a parallel bilayer of CdI2-type ZnBr2 on GaSe in AbbA CaB stacking (bottom-up stacking notation, uppercase anions, strained into a commensurate 1×1 cell) was studied in DFT-LDA (remark: not checked against measurements), where its ΔE relative to the AbbA BcA configuration equals 3.02 meV per unit cell, its vdW gap d_vdW (atomic plane to atomic plane) equals 3.144 Å, its electrostatic potential difference (vacuum above minus vacuum below) equals 115.4 mV, its ω_shear (rigid layers) equals 13.4 cm⁻¹ and its rigid-layer LBM frequency equals 25.9 cm⁻¹.